{"compound": "(100) ThCr2Si2-type TbFe2Ge2 surface", "system": "5.9 Å film", "method": "HSEsol", "calculated band gap [eV]": 0.0}
{"compound": "TiPdGe", "space_group": "P-6m2", "system": "(11-20) surface, 6.4 Å film", "method": "rMS-RPBEl", "calculated band gap [eV]": 0.0}
{"compound": "(110) HfZr5Ru4 surface", "space_group": "P4/mmm", "system": "9.1 Å film", "method": "HSE", "calculated band gap [eV]": 0.0}
{"compound": "(010) Fe2Pt3Al surface", "space_group": "Cmmm", "system": "5.8 Å film", "method": "HSE", "calculated band gap [eV]": 0.0}
{"compound": "NbAu4", "system": "(0001) film, about 12 Å thick ({111} on the underlying cubic axes)", "method": "GGA-PBEsol", "calculated band gap [eV]": 0.0}
{"compound": "(010) disodium cyanamide surface", "space_group": "C2/m", "system": "19.8 Å film", "method": "r2SCAN+rVV10", "calculated band gap [eV]": 3.3}
{"compound": "(001) NaCl-type americium phosphide surface", "system": "11.3 Å film", "method": "SCAN+rVV10", "calculated band gap [eV]": 0.0}
{"compound": "CsTl2H3F6", "space_group": "C2/m", "method": "GGA-PBEsol", "calculated band gap [eV]": 4.2}